| Compound | Symmetry | System | Functional | Remark | Result |
|---|---|---|---|---|---|
| Ruddlesden-Popper Sr₂TiO₄ | I4/mmm | - | mBJ | - | direction-averaged hole mass mh (harmonic mean) 1.780 m_0 |
| ZrCo₂P₂ | I4/mmm | - | r²SCAN | - | mean density of states in a window of roughly ±0.2 eV centred on EF 0.324 states/eV per atom; electron spin polarization in an energy window around EF -14.11 %; highest spin moment of any atom 0.708 Bohr magnetons |
| TaSn2S3Se3 | P3m1 | on the lattice of TaPt2S3Se3 | rev-vdW-DF2 | - | mean density of states in a window of roughly ±0.2 eV centred on EF 0.236 states/eV per atom |
| C₂₄H₁₂F₆ | P1̄ | - | DD-RSH-CAM | - | calculated band gap Eg 3.51 eV |
| Sc₄PtNi₂Ga | R3̄m | - | r²SCAN | - | calculated density 6.877 g/cm3; ⟨dNN⟩ 2.763 angstrom; lattice parameter a 4.567 angstrom; lattice constant c 22.54 angstrom; Ni-site bond length averaged over the 14 nearest neighbours 2.992 angstrom |
| AgAlIBr₃ | P1 | - | PET-MAD-S 1.6 (machine-learned potential) | - | polycrystalline shear modulus in the Voigt-Reuss-Hill approximation 4.22 GPa; modulus of elasticity (Hill average) 10.82 GPa; Poisson's ratio (Voigt–Reuss–Hill average) 0.283; longitudinal acoustic velocity (polycrystalline average) 1.886 km/s; S-wave velocity of the polycrystalline material 1.037 km/s; Debye temperature from elastic wave velocities 104.8 K |
| Hf₂ZrTiO₈ | P4̄2m | - | GGA-PBEsol | - | volume per atom 10.6 Å^3/atom |
| SiGeS₄ | I4̄ | -1% (100) biaxial strain | r²SCAN | - | calculated Eg^dir 3.022 eV |
| HfNbSe2Te2 | Cm | - | rVV10 | - | formation energy from the elements -0.76 eV atom⁻¹ |
| PtPdGeSi | Pm | under uniaxial strain of +1% in the [001] direction | r²SCAN | - | mean density of states in a window of roughly ±0.2 eV centred on EF 0.253 states/eV per atom; E_strain 0.749 meV atom⁻¹; uniaxial stress (tension positive) 1.416 GPa |
| V₂Pt₂Se₇Te | P3m1 | ferromagnetic | HSE06+D3(BJ) | doubtful: the run may have ended in a false, metastable or unconverged electronic or spin state | magnetization M 0.22 Bohr magnetons per atom |
| montroydite (HgO) | - | +1.5% axial strain along [100] at fixed cross-section | HSE06@PBE | - | calculated Eg^dir 2.613 eV |
| Al₆Se₅S | P3m1 | at 1 GPa | rev-vdW-DF2 | - | direction-averaged hole mass mh (harmonic mean) 0.387 m_0 |
| GaAl4As5 | I-4m2 | - | GFN1-xTB (tight binding) | - | bulk modulus K 64 GPa |
| Cd2LaRh | Cmcm | - | r²SCAN | - | volume per atom 22.7 Å^3/atom |
| HMnOF | Cmc21 | - | GGA-PBEsol | - | highest spin moment of any atom 4.458 Bohr magnetons |
| Sr2SeI2 | P-3m1 | - | MVS | - | strong-absorption edge at α = 10 × 10⁴ cm⁻¹ 4.319 eV; optical reflectance for 589 nm light 11.26 %; index of refraction at 589 nm 2.010; Im(ñ) at 589 nm 0.000; index of refraction at 193 nm 2.587; Im(ñ) at 193 nm 0.968 |
| YCr₂Si₂ | I4/mmm | - | GGA-PBEsol | - | volume per atom 15.7 Å^3/atom |
| In₄AlP₃SbAs | Cm | P1 atomic arrangement with 67% mixed pairs | r²SCAN | - | volume per atom 26.8 Å^3/atom |
| Ba2TiOS3 | Immm | - | SevenNet-0+D3(BJ) (machine-learned potential) | - | minimum optical phonon frequency ω_min at the Γ point (imaginary modes negative) -424.5 cm-1 |
| SrAu₂O₂ | I4₁/amd | - | GW (G₀W₀@PBEsol) | - | calculated band gap Eg 2.09 eV |
| MgZrCoIn | F4̄3m | - | SevenNet-0 (machine-learned potential) | - | formation energy from the elements -0.05 eV atom⁻¹ |
| Y₂ScAlN₄ | Cmmm | - | r²SCAN | - | bulk modulus K 178 GPa |
| C₃H₉ClSi | P2₁/m | at 1 GPa | rVV10 | - | calculated Eg^dir 5.830 eV |